Simulation summary

1. rhombohedral In<sub>4</sub>Ga<sub>3</sub>P<sub>3</sub>As<sub>4</sub> [R3m, No. 160], -3% axial strain in the [0001] direction: r²SCAN (remark: without LO-TO splitting) highest Γ-point phonon frequency 375 1/cm
2. In5GaSb6 [P-4m2]: GGA-PBEsol calculated E<sub>gap</sub> 0.0 eV